Simulation summary

Q: What does r²SCAN give for Zr$_2$TiN (zirconium titanium nitride) [Immm]?
A: The density of states at the Fermi level is 0.60 per eV per atom.

Task: estimate the r²SCAN result for KRaAmWO$_6$ [F$\bar{4}$3m].
Answer: energy above the convex hull 19 meV atom⁻¹, atomization energy per atom 5.72 eV per atom, calculated density 8.48 g/cc and energy of formation including the spin-orbit interaction -2.774 eV per atom

Task: estimate the r²SCAN result for Lu$_4$Ni$_{13}$C$_4$ (lutetium nickel carbide) [Cmmm].
Answer: atomic volume 12 Å^3/atom

Q: What does r²SCAN give for Au$_2$GaSb (gold gallium antimonide) [R3m]?
A: The density of states at the Fermi level is 0.34 per eV per atom.

Task: estimate the r²SCAN result for double perovskite Sr$_2$MnTeO$_6$ [P2$_1$/c].
Answer: average spin moment m$_s$ per Mn site including the moments it induces 4.95 μ_B

Task: estimate the r2SCAN+rVV10 result for Na3Nd2SmTe6 [C2/m].
Answer: atomic volume 33 Å^3/atom

Q: What does r2SCAN+rVV10 give for Fr$_2$TlBiI$_6$ (francium thallium bismuth iodide) [Fm$\bar{3}$m]?
A: The C11 is 39.6 GPa, the C12 is 3.7 GPa and the C44 is 3.2 GPa.

Q: What does r2SCAN+U give for gadolinite-(Y) (Y$_2$Be$_2$FeSi$_2$O$_{10}$)?
A: The bulk modulus B$_0$ is 158 GPa.

Q: What does r²SCAN give for Hf4O [Fdd2]?
A: The ρλ product along the least favorable axis is 33.6 ×10⁻¹⁶ Ω m².

Task: estimate the r2SCAN+rVV10 result for CsGeBr$_2$F [Cm].
Answer: cesium electric field gradient (V$_{zz}$) -1.16 ×10²¹ V/m², quadrupole asymmetry parameter for cesium 0.39, absolute value of eQV_zz/h at the cesium nucleus 0.096 MHz, highest-frequency Cs NQR line 0.020 MHz, germanium electric field gradient (V$_{zz}$) -13.4 ×10²¹ V/m² and quadrupole asymmetry parameter for germanium 0.00

Q: What does r²SCAN give for double perovskite La$_2$MgHfO$_6$?
A: The O 2p PDOS per atom integrated over occupied states is 4.9 and the occupied O 2p band centre relative to the VBM is -1.56 eV.

Task: estimate the r2SCAN+U result for NaFe3V3O12 [P1].
Answer: C45 -0.9 GPa, C46 -1.2 GPa and C56 5.6 GPa

Q: What does r2SCAN+rVV10 shifted to the HSE06 gap give for C$_6$H$_{17}$GeN$_3$S$_3$ [P$\bar{1}$]?
A: The direct optical absorption onset E$_{onset}$ at 1 μm⁻¹ is 4.22 eV, the computed absorption threshold measured from the band-gap energy is 0.15 eV, the direct optical absorption onset E$_{onset}$ at 10 μm⁻¹ is 4.80 eV, the linear absorption coefficient (direct transitions, 589 nm) is 0.00 per μm and the ideal solar cell efficiency for a 0.5 μm thick absorber with direct absorption only is 0.0 %.

Task: estimate the r2SCAN shifted to the HSE06 gap result for Ba$_3$Pd$_2$ThO$_9$ (barium palladium thorium oxide) [P$\bar{3}$m1].
Answer: RI at 589 nm (polarization ⊥ c) 3.05 and refractive index along the c axis at 589 nm 3.16

Task: estimate the HSE06 result for Cs$_2$PrNdS$_4$ (cesium praseodymium neodymium sulfide) [P2/m] (remark: 4f levels left out).
Answer: computed lowest direct bandgap 3.00 eV

Q: What does r²SCAN give for AuP (gold phosphide) [Imma]?
A: The avg. Bader charge (Au) is -0.08 e and the avg. Bader charge (P) is 0.08 e.

Q: What does r2SCAN shifted to the HSE06 gap give for Ba$_3$LaZnWReO$_{12}$ [R3m]?
A: The RI at 589 nm (polarization ⊥ c) is 2.33 and the refractive index along the c axis at 589 nm is 2.27.

Task: estimate the r²SCAN result for MnFeRu4Ga2 [P4/mmm].
Answer: Mn 3d PDOS per atom integrated over occupied states 5.5, DOS-weighted average of E − E$_F$ over occupied Mn 3d states -2.73 eV, Fe 3d PDOS per atom integrated over occupied states 6.4, DOS-weighted average of E − E$_F$ over occupied Fe 3d states -3.63 eV, Ru 4d PDOS per atom integrated over occupied states 7.4 and DOS-weighted average of E − E$_F$ over occupied Ru 4d states -2.52 eV

Q: What does r²SCAN give for Ba$_3$Zr$_2$O$_7$ (barium zirconium oxide) [I4/mmm]?
A: The avg. Bader charge (Ba) is 1.56 e, the avg. Bader charge (Zr) is 2.63 e and the avg. Bader charge (O) is -1.42 e.

Q: What does r²SCAN give for TiPdAl2 [P4/mmm]?
A: The minimum palladium–aluminum bond distance d$_{min}$ is 2.75 Å and the minimum titanium–aluminum bond distance d$_{min}$ is 2.75 Å.

Q: What does r2SCAN+rVV10 give for Ca2CeThP4 [P2/m]?
A: The m*$_{DOS}$ (electrons) is 8.9 m₀, the conduction-band effective DOS at 300 K is 6.7e+20 cm⁻³, the energy separation between the two lowest conduction bands is 0.01 eV, the hole effective mass is 1.0 m₀, the hole density-of-states effective mass is 1.5 m₀ and the valence-band effective DOS at 300 K is 4.7e+19 cm⁻³.

Task: estimate the r²SCAN result for intermetallic MgPd$_2$In [Cmcm].
Answer: atomic volume 17 Å^3/atom

Q: What does r²SCAN give for intermetallic Sc$_3$Au$_2$Zn$_2$ [Cmmm]?
A: The avg. Bader charge (Sc) is 1.55 e, the avg. Bader charge (Au) is -1.63 e and the avg. Bader charge (Zn) is -0.70 e.

Q: What does r2SCAN + spin-orbit coupling give for AgSeH [Ama2]?
A: The r2SCAN gap with SOC is 0.71 eV.

Q: What does r²SCAN give for Ag$_2$SbS$_3$ [Immm]?
A: The perceptual lightness L* is 66, the color coordinate a* is 1, the CIE 1976 b* coordinate is -11 and the CIELAB chroma C* is 11.

Task: estimate the r2SCAN+rVV10 result for intermetallic Cs$_2$LiTlBi$_2$ [Ibam].
Answer: perceptual lightness L* 65, color coordinate a* -2, CIE 1976 b* coordinate 0.00 and CIELAB chroma C* 2

Task: estimate the r2SCAN+rVV10 result for C$_{17}$H$_{16}$N$_2$ [I4$_1$].
Answer: ΔE$_f$ 0.0 eV per atom

Task: estimate the r²SCAN result for intermetallic K$_2$Ga$_2$Sn [I4/mmm].
Answer: wavelength of the reflectance dip 520 nm and reflectance at the dip minimum 43 %

Q: What does r²SCAN give for Fe3GaSn2 [P6/mmm]?
A: The ε$_2$ at 0.5 eV excluding the intraband (Drude) term is 40, the ε$_2$ at 0.75 eV excluding the intraband (Drude) term is 33, the ε$_2$ at 1 eV excluding the intraband (Drude) term is 23, the ε$_2$ at 1.25 eV excluding the intraband (Drude) term is 22, the ε$_2$ at 1.5 eV excluding the intraband (Drude) term is 21 and the ε$_2$ at 2 eV excluding the intraband (Drude) term is 23.

Task: estimate the r²SCAN result for intermetallic Sr$_2$Pd$_2$Pt [Immm].
Answer: density of states at the Fermi level 0.28 per eV per atom

Task: estimate the r²SCAN result for AcCoN3 [C2/m].
Answer: cobalt electric field gradient (V$_{zz}$) 3.88 ×10²¹ V/m², quadrupole asymmetry parameter for cobalt 0.17, absolute value of eQV_zz/h at the cobalt nucleus 39.4 MHz, highest-frequency Co NQR line 8.41 MHz, actinium electric field gradient (V$_{zz}$) -22.6 ×10²¹ V/m² and quadrupole asymmetry parameter for actinium 0.31

Q: What does r²SCAN give for Tl$_2$(SH)Br [P2$_1$/m]?
A: The r²SCAN bandgap excluding SOC is 2.05 eV.